We ran RPBE on rescaled r²SCAN geometries on an additional F atom in a-Ta$_4$N$_5$ (in one cell, at the highest saddle of the easiest endless path, with nearby atoms Ta 2.01, Ta 2.09, N 2.18, Ta 2.31 Å away, without zero-point energy) (remark: not checked against measurements; a most stable site has a host atom moved to another place, and a lower one may have been missed; an unconverged hop may be higher; for H in metallic glasses such barriers are mostly above the measured ones; a learned potential made the glass) and found that its E$_a$ for diffusion is 2.25 eV.
When an extra O atom in amorphous Ta2N (in one cell, at the highest saddle of the easiest endless path, with nearby atoms Ta 1.98, Ta 1.99, Ta 2.20 Å away, without zero-point energy) is calculated with r2SCAN meta-GGA (remark: not checked against measurements; the glass itself settled at a site, which makes this unsure; for H in metallic glasses such barriers are mostly above the measured ones; a learned potential made the glass), the E$_a$ for diffusion is 2.00 eV.
We ran r2SCAN meta-GGA on an additional Cl atom in a-Ti$_{35}$Si$_{22}$N$_{43}$ (no ZPVE, mean of per-cell values) (remark: not checked against measurements; a most stable site has a host atom moved to another place, and a lower one may have been missed; the glass itself settled at a site, which makes this unsure; the chain of hops may not join up in DFT; for H in metallic glasses such barriers are mostly above the measured ones; a learned potential made the glass) and found that its E$_a$ for diffusion is 3.84 eV.
We ran PBEsol on rescaled r²SCAN geometries on an additional N atom in a-MoN (no ZPVE, mean of per-cell values) (remark: not checked against measurements; the glass itself settled at a saddle, which makes this unsure; a most stable site has a host atom moved to another place, and a lower one may have been missed; one hop may have a higher saddle; the chain of hops may not join up in DFT; leaves out a cell with no converged saddle; exchange with the host's own atoms wasn't searched, and may be easier; for H in metallic glasses such barriers are mostly above the measured ones; a learned potential made the glass) and found that its E$_a$ for diffusion is 2.64 eV.
When an additional Cl atom in a-WN (no ZPVE, mean of per-cell values) is calculated with r2SCAN meta-GGA (remark: not checked against measurements; a most stable site has a host atom moved to another place, and a lower one may have been missed; the glass itself settled at a site, which makes this unsure; leaves out a cell with no converged saddle; for H in metallic glasses such barriers are mostly above the measured ones; a learned potential made the glass), the E$_a$ for diffusion is 4.73 eV.